Computed values

CCaN2Si2 (P21) by DFT-r2SCAN -> density ρ 3.28 g/cm3, crystal binding energy relative to isolated atoms 5.79 eV per atom
CsOs2P2 (I4/mmm), no spin by DFT-r2SCAN -> volume per atom 22.8 Å3/atom
scandium manganese silicide (ScMn6Si6) (P6/mmm) by DFT-r2SCAN -> maximum local magnetic moment 2.20 Bohr magnetons, magnetisation μ_0M 0.00 T, spin polarization ratio at the Fermi energy (absolute value) 0.0 %, energy of the lowest non-ferromagnetic order relative to the ferromagnetic state -11 meV per magnetic atom
strontium metavanadate (SrV2O6) (C2/c) by DFT-r2SCAN -> density ρ 2.98 g/cm3, formation energy ΔE_cp relative to the most competing phases 22 meV atom⁻¹, crystal binding energy relative to isolated atoms 5.93 eV per atom
CsRbPd2F6 (Fm-3m) by r2SCAN+rVV10 -> density ρ 5.65 g/cm3, formation energy ΔE_cp relative to the most competing phases 1 meV atom⁻¹, crystal binding energy relative to isolated atoms 3.76 eV per atom
K3Lu(O2)3 (R32) by DFT-HSE06 -> calculated smallest direct gap 4.08 eV, density ρ 1.97 g/cm3
potassium magnesium beryllium fluoride (KMgBe3F9) (R3) by r2SCAN, for one domain at 0 K -> absolute value of the piezoelectric charge constant d_33 along the c axis 1.3 pC/N
Na3Ni4As4 (P4mm) by the learned potential PET-OMATPES, at its own relaxed structure and not DFT's -> MLFF-relaxed volume 18.95 Å3/atom, formation energy from geometry optimization with a machine learning interatomic potential alone -0.378 eV per atom, ML-potential energy above competing phases at the potential's own optimised structure 45 meV atom⁻¹